spinel zinc orthostannate (210)
functional: DFT (r2SCAN)
surface energy σ: 1.30 J/m²

orthorhombic Ba3Ga2N4 (111) (space group Pnna)
functional: DFT (r2SCAN)
surface energy σ: 0.67 J/m²

monoclinic Ag4SnSe5 (001) (space group P21/c)
functional: r²SCAN+rVV10
surface energy σ: 0.28 J/m²

orthorhombic AgMg2InSe4 (010) (space group Pmn21)
functional: r²SCAN+rVV10
surface energy σ: 0.52 J/m²

triclinic LiCu7Ga8O16 (-111) (space group P1)
functional: DFT (r2SCAN)
remark: may be polar
surface energy σ: 0.82 J/m²

monoclinic Ag2HgSnSeS3 (010) (space group Cm)
functional: DFT (r2SCAN)
surface energy σ: 0.34 J/m²

cubic Ca4GeSiO8 (210) (space group F-43m)
functional: DFT (r2SCAN)
surface energy σ: 1.13 J/m²

orthorhombic Ra4Ti3O10 (010) (space group Fmm2)
functional: DFT (r2SCAN)
surface energy σ: 0.33 J/m²

cubic TiMn15Ni16 (111) (space group Fm-3m)
functional: DFT (r2SCAN)
surface energy σ: 2.18 J/m²

Ra2Y2O5 (space group Pbam), (110) surface
functional: DFT (r2SCAN)
surface energy σ: 0.73 J/m²

tetragonal Ti2AgBe2 (301) (space group P4/mbm)
functional: DFT (r2SCAN)
surface energy σ: 2.37 J/m²

orthorhombic strontium pyrophosphate (013) (space group Pnma)
functional: r²SCAN+rVV10
surface energy σ: 0.90 J/m²

monoclinic PrTa3O9 (10-2) (space group P21/m)
functional: DFT (r2SCAN)
surface energy σ: 0.89 J/m²

orthorhombic ordered TiGe0.5Si1.5 (112) (space group Pmmn)
functional: DFT (r2SCAN)
surface energy σ: 1.56 J/m²

FeCo4Ni4 (space group I4/mmm), (110) surface
functional: DFT (r2SCAN)
surface energy σ: 2.47 J/m²

rhombohedral ZnSiBiSb (0001) (space group R3m)
functional: DFT-PBEsol
surface energy σ: 0.29 J/m²

cubic GdMgNi4 (100) (space group F-43m)
functional: DFT (r2SCAN)
surface energy σ: 1.78 J/m²

tetragonal Y3Si2 (201) (space group P4/mbm)
functional: DFT (r2SCAN)
surface energy σ: 1.25 J/m²

rhombohedral SrCeN2 (10-14) (space group R-3m)
functional: r²SCAN+rVV10
surface energy σ: 0.87 J/m²

cubic TaNb6Ga (312) (space group Pm-3)
functional: DFT (r2SCAN)
surface energy σ: 2.53 J/m²

PtTe7Se32 (space group P1), (100) surface
functional: r²SCAN+rVV10
remark: may be polar
surface energy σ: 0.17 J/m²

Sc4Ir3Zn (space group I4/mmm), (116) surface
functional: DFT (r2SCAN)
surface energy σ: 1.76 J/m²

Zr2Ni6Cu (space group C2/m), (011) surface, no spin
functional: DFT (r2SCAN)
surface energy σ: 2.38 J/m²

monoclinic Ca3Ga2O6 (001) (space group Pc)
functional: DFT (r2SCAN)
surface energy σ: 0.80 J/m²

tetragonal BaAgInSn2 (103) (space group I-4m2)
functional: r²SCAN+rVV10
surface energy σ: 0.57 J/m²

BaCa(CO3)2 (space group P21/m), (100) surface
functional: r²SCAN+rVV10
surface energy σ: 0.56 J/m²

GeSi2S6 (space group C2/c), (20-1) surface
functional: DFT (r2SCAN)
surface energy σ: 0.23 J/m²

orthorhombic Zn3TeSe2 (130) (space group Imm2)
functional: r²SCAN+rVV10
surface energy σ: 0.64 J/m²

Hf2Fe3Si (space group P63/mmc), (10-13) surface
functional: DFT (r2SCAN)
surface energy σ: 2.59 J/m²

tetragonal LiCd2InTe4 (110) (space group I-42m)
functional: r²SCAN+rVV10
surface energy σ: 0.40 J/m²

orthorhombic ZrNb2Tc (001) (space group Immm)
functional: DFT (r2SCAN)
surface energy σ: 2.36 J/m²

tetragonal zirconium silicon telluride (001) (space group P4/nmm)
functional: r²SCAN+rVV10
surface energy σ: 0.24 J/m²